Calculated properties

compound	space group	method	heat of formation [eV/atom]
MgNi6As4	P-6m2	DFT-r2SCAN	-0.31
Na5 Se5 U1	C2/m, #12	r2SCAN+rVV10	-1.35